r2SCAN predicts that tetragonal (P42/nmc) ZrO2 with N on 1.56% of the anion sites and F on 1.56% of the anion sites (Zr$_{32}$O$_{62}$NF cell at its equilibrium lattice parameters) (remark: not checked against measurements) has a mean optical permittivity of 5.09. optB88-vdW//r2SCAN+rVV10 predicts that the reaction O-H* + MoO2Cl2 → O-MoO2Cl* + HCl at a full inhibitor layer of (dimethylamino)trimethylsilane (bound by SiMe3(NMe2) + H* → SiC3H9* + C2H7N; 3.4 per nm²), less one molecule per cell, on Si(100)-(2×1), with one OH and one H on each dimer, and every OH on the same side of the row (1.18 nm² cell) (remark: not checked against measurements; an unconfirmed saddle) has a transition-state energy (relative to the separated reactants) of -0.03 eV, an activation barrier (from the adsorbed state) of 0.86 eV and a shift of the transition-state energy by the inhibitor (inhibited less uninhibited surface, each at its best site) of 0.23 eV. r2SCAN predicts that nitrogen substituting for oxygen in amorphous InGaZnO$_4$ with a low density of 5.53 g/cm³ (remark: a learned potential made the glass; not checked against measurements, and a related check on crystals missed; a single hole may be bound too weakly) has a standard deviation over sites of the effective correlation energy U of 0.61 eV. r2SCAN+rVV10 predicts that the reaction [C6H5S]* + Hf(NMe2)4 → NMe2* + [C6H5S]Hf(NMe2)3 (Hf(NMe2)4 = tetrakis(dimethylamido)hafnium) at a full inhibitor layer of benzenethiol (bound by PhSH → C6H5S* + ½ H2; 5.4 per nm²) on bare Cu(111) slab (lateral cell area: 1.48 nm²) (remark: not checked against measurements; a lower path may exist; an inhibitor lifts off the surface, over an unknown barrier; from a constrained structure, not a true saddle) has a transition-state energy (relative to the separated reactants) of 9.82 eV and an activation barrier (from the adsorbed state) of 10.48 eV. rev-vdW-DF2//r2SCAN+rVV10 gives an inhibitor layer of trichloro(propyl)silane (bound by Si(nPr)Cl3 + H* → SiC3H7Cl2* + HCl) on amorphous HfO$_2$ surface bearing 6.7 OH groups per nm² (lateral cell area: 1.19 nm²) (remark: r2SCAN+rVV10 missed its lab check on layers' densities and losses; one patch of a glass that a learned potential made) a saturation coverage (until sites run out or further molecules gain over 0.8 eV less than the first) of 2.5 molecules per nm². r2SCAN predicts that a Ga atom (bonded to 5 O at 1.89 to 2.03 Å) in In-Ga-Zn oxide (amorphous, 1:3:2 metal atomic ratio) (pristine, quenched model 5) (remark: such values missed their lab check; a learned potential made the glass) has a quadrupole coupling C_Q of ⁷¹Ga of 19.6 MHz and a field-gradient asymmetry η of 0.33. r2SCAN+rVV10 gives wurtzite AlN with Ca on 16.7% of the cation sites and Ge on 16.7% of the cation sites (stress-free, one quasi-random Al32Ca8Ge8N48 cell) a volume per cation site of 22.97 Å³, a c/a ratio of 1.599 and a mean internal parameter u of 0.3824. B3LYP-D4/C-PCM predicts that the second intermediate in the aqueous cleavage of the Si-Si bond of Si(OH)3-SiH3 (a cluster model of silicon) by OH⁻ (2 further explicit waters, etchant at 1 mol/L, associative path; at this point: with the bond broken and a new group on the center) has a Si-Si distance (bond to the leaving group) of 4.233 Å. rev-vdW-DF2 gives the loss of one O atom from adsorbed CH$_2$CO to the Rh(211) surface, leaving CH$_2$C* and O* (remark: not checked against measurements) a reaction energy (each species adsorbed separately) of -0.23 eV. RPBE gives a coherently strained Hf film on bare TaC(100) (remark: the same calculation in r2SCAN+rVV10 missed its lab check on wetting) an energy per atom to add monolayer 1 from the unstrained bulk metal (negative if it wets) of 0.02 eV, an energy per atom to add monolayer 2 from the unstrained bulk metal of -0.14 eV, an energy per atom to add monolayer 3 from the unstrained bulk metal of 0.09 eV, a change in surface energy from the first monolayer, against the bulk metal of 0.03 J/m² and a binding energy per atom of the first monolayer against free atoms (positive if bound) of 5.87 eV. HSE06-D3(BJ)//r2SCAN+rVV10 predicts that the reaction GeH4(g) → GeH3* + H* (dissociative adsorption) at neighbouring atoms of two dimers in one row (bare Ge and bare Ge) on clean (001) surface of silicon with 2×1 periodicity (2.36 nm² slab cell) (remark: not checked against measurements) has an adsorption energy before reaction (negative if bound) of -0.49 eV. ωB97M-V/SMD//B3LYP-D4 with 12 explicit outer waters predicts that the aqueous equilibrium [Ni(NO3)(H2O)5]⁺ + NO3⁻ ⇌ [Ni(NO3)2(H2O)4] + H2O (ligand, in any protonation state: nitrate) (remark: this method missed its lab check; the method's mean absolute error on like measurements is 1.8 log units) has a log10 of the binding constant at 25 °C of 1.9 and a standard Gibbs energy of reaction at 25 °C of -11.0 kJ/mol. HSE06-D3(BJ)//r2SCAN+rVV10 predicts that the reaction ZnCl2(CH3CN)* + CH3CN(g) → ZnCl2(CH3CN)2* at a top Zn atom (originally bonded to 3 O) on bare wurtzite ZnO(10-10) (1.34 nm² cell) (remark: not checked against measurements; a state may be metastable) has a reaction energy of the ligand's uptake of -0.47 eV. r2SCAN gives an O vacancy with added S near the interface of amorphous SiO2 on amorphous InGaZnO4 (1.3 Å into the amorphous InGaZnO4 from interface 1) (remark: one site in one model; not checked against measurements) a binding energy (positive if bound) relative to a free S atom (charge 0 before and after) of 4.25 eV. PBE0-D3(BJ)/SMD//B3LYP-D4 predicts that the aqueous cleavage of the Ti-N bond of Ti(OOH)(OH)2-NHTi(OH)3 (a cluster model of titanium nitride in peroxide) by HO2⁻ (keeping its O-O bond) (1 M etchant, 3 more waters treated explicitly, bond from the metal to the incoming group forms first) (remark: this method missed its lab check; the metal has fewer neighbors than in many solids, so may react far more easily than its film; the metal may hold too few waters; ωB97M-V's barriers on metals are below measured ones; forms with a further bridge, which can be much lower, were left out) has a Gibbs energy barrier at 25 °C (largest rise from the reactants or any minimum reached first) of 39.8 kJ/mol and a log10 of the Eyring rate per bond in s⁻¹ (25 °C, 1 mol/L of etchant) of 5.8. rev-vdW-DF2 gives dissociation of adsorbed CH$_3$F into adsorbed CH$_3$ and an adsorbed F atom on Si-terminated IrSi(011) (axes b < a < c) (remark: this method missed its lab check; a structure isn't fully relaxed) an activation barrier from the adsorbed reactant of 0.44 eV and an energy of the transition state relative to the gas-phase reactant of 0.10 eV.